First-principles data

We ran PBEsol ΔSCF on HSE06 geometries on an added Si atom (bonded to 3 C at 1.88 to 1.95 Å and 1 Si at 2.58 Å; 2.6 Å into the 4H-SiC from the interface) at Si on C's site (charge +2; 2.6 Å into the 4H-SiC from the interface) in a stack of SiO2 on 4H-SiC(11-20) (remark: atoms' shifts narrowly missed their lab check; one small model of the interface; includes a wider rearrangement of the stack; atoms move off their sites; the frozen core made Si's shifts 12% too large in test molecules) and found that its final-state (screening) part of the Si 2p shift (relative to the mean line inside the 4H-SiC without the defect) is -0.42 eV.